With HSE06, we obtain for CdHgZn6Te7Se in Cm (remark: doubtful: it includes the strain energy of another functional's geometry) a mixing energy relative to CdHgZn6Te8 and CdHgZn6Se8 in the Cm structure of 9.328 meV per atom.